DFT results

Interstitial silicon in 4H-SiC (P6₃mc, hexagonal) (4H polytype, charge 0, on the Si site with 4 C at 1.89 to 1.90 Å, atom: Si with 4 C at 1.88 to 1.95 Å and 1 Si at 2.40 Å, bonded to the defect's own Si) was studied in HSE06 ΔSCF on r2SCAN geometries (remark: such values missed their lab check; the frozen core may make Si's shifts 10 to 20% too large), where its ΔE_B(Si 2p) relative to the same site in the perfect lattice equals 0.10 eV and its Si 2p core-level binding energy shift relative to the average over Si sites in the perfect crystal equals 0.08 eV.

gaseous PH(NMe2)⁺ (singlet, cation of: (dimethylamido)hydridophosphorus) was studied in ωB97X-D3(BJ), where its ZPVE equals 2.548 eV.

Within B3LYP-D4/C-PCM, the third transition state for cleavage of the Ge–O bond in the GeO₂ cluster model GeCl(OH)₂-OGeH₃ by HF₂⁻ in aqueous solution (3 further explicit waters, etchant at 1 mol/L, associative path; at this point: Ge-O breaks) is found to have an internuclear distance of the scissile Ge–O bond to the leaving group of 2.845 Å and an imaginary frequency magnitude of 58 cm^-1.

Within scalar-relativistic r2SCAN, a two-atom system of uncharged Be and Pd in free space (lowest electronic state found, head-on collision, by centre-of-mass energy) (remark: not checked against measurements) is found to have a r_min(E = 1000 eV) of 0.3577 Å and a r_min(E = 3000 eV) of 0.2207 Å.

Within r2SCAN+rVV10, formerly bare GaN(101̄0) after exchanging 3.0 N per nm² for Cl at 3 Cl per N (0.99 nm² cell) (remark: a rebuilt layer, which a real surface needn't reach) is found to have a mean Bader charge per added chlorine atom bonded to 2 Ga of -0.59 e and an average Cl–Ga bond length of added Cl bonded to 2 Ga of 2.312 Å.

Within HSE06-D3(BJ) on r2SCAN+rVV10 geometries, one H2 molecule on free-standing monolayer 1H-WS2 with two S vacancies, one in each face and as close as they can be (dissociated and chemisorbed) (remark: one such state, which may not be the lowest) is found to have a theoretical E_LUMO − E_HOMO at Γ (79 sheet atoms per periodic cell) of 1.25 eV.

Within HSE06-D3(BJ)//r2SCAN+rVV10, tricarbonyl(2,3-dimethylbutadiene)ruthenium adsorbed on a full inhibitor layer of butylphosphonic acid (bound by BuPO3H2 + OH* → PC4H10O3* + H2O; 3.4 per nm²), less one molecule per cell, on amorphous SiO₂ with 4.1 OH/nm² (1.45 nm² cell) (remark: not checked against measurements; one patch of a glass that a learned potential made; the slab has a lower form) is found to have an adsorption energy for molecular (undissociated) adsorption, negative if favorable of -0.85 eV.

Within r2SCAN with half a core hole, an O atom (of a hydroxyl; neighbours Ga at 1.90 Å (which has 4 O), Zn at 2.04 Å (4 O); H at 0.981 Å; 0.98 Å from the defect) at interstitial H (charge +1; as a hydroxyl; nearest metals Ga at 2.4 Å, Zn at 2.6 Å, In at 2.6 Å, Ga at 3.1 Å and Ga at 3.5 Å) in amorphous indium gallium zinc oxide with an atomic ratio of In:Ga:Zn = 1:1:4 (remark: such values missed their lab check; a learned potential made the glass) is found to have a change in oxygen K-edge X-ray absorption onset energy from that of the same atom without the defect of 2.32 eV and a centre-of-gravity shift of the O K-edge absorption spectrum with respect to the same atom in the defect-free cell of 1.39 eV.

Within ωB97M-V//ωB97X-D3(BJ), gaseous GaMe2(NHMe) (name: dimethyl(methylamido)gallium) (remark: the ion is at best metastable) is found to have a proportion of Ga 4p character in the extra electron's orbital in the optimised anion structure of 44 %, a proportion of Ga 4s character in the extra electron's orbital in the optimised anion structure of 15 %, a proportion of N 2p character in the extra electron's orbital in the optimised anion structure of 8 %, a proportion of H 1s character in the extra electron's orbital in the optimised anion structure of 7 %, a proportion of C 2p character in the extra electron's orbital in the optimised anion structure of 6 % and a weight of the relaxed anion's excess-electron orbital outside the span of the occupied free-atom shells of 17 %.

Rh(cyclo[C(CHCH3)CHCHCHCH]) adsorbed on Rh(111) precovered with 3.0 I per nm² (1.01 nm² cell) was studied in optB88-vdW//rev-vdW-DF2 (remark: the same calculation in rev-vdW-DF2 missed its lab check on clean surfaces), where its formation energy relative to Rh(s), CH₄(g) and H₂(g) equals 6.35 eV and its E_ads − E_ads(clean surface), positive if weaker equals 0.09 eV.

An O atom (bonded to 3 In at 2.07 to 2.15 Å) in amorphous indium gallium zinc oxide with an atomic ratio of In:Ga:Zn = 2:1:1 (defect-free, quenched sample 1) was studied in HSE06 on r2SCAN geometries (remark: such values missed their lab check; a learned potential made the glass; the sign means little, as η is near 1), where its ¹⁷O quadrupole coupling C_Q (eQV_zz/h) equals -5.44 MHz.

a short-circuited SrRuO₃/PbTiO₃/SrRuO₃ (001) capacitor with a tetragonal P4mm film and RuO₂-terminated electrodes (17 cation planes thick, ending in PbO, cubic perovskite SrRuO3 strained to fit the film, abrupt single-domain model, with Ba in place of all the outermost cations at its top interface, polarized toward the top interface) was studied in TASK on r2SCAN+rVV10 geometries (remark: not checked against measurements; carriers spilled into the film in r2SCAN+rVV10, so barriers and fields reflect a pinned band edge, not the interface), where its out-of-plane electric field E_z inside the film (negative if antiparallel to P) equals -5.0 MV/cm.